r2SCAN with spin–orbit coupling predicts that CsRbY2S4 (P-6m2) has a spin splitting of the valence band of 0.00 meV and a conduction-electron spin splitting of 0.00 meV.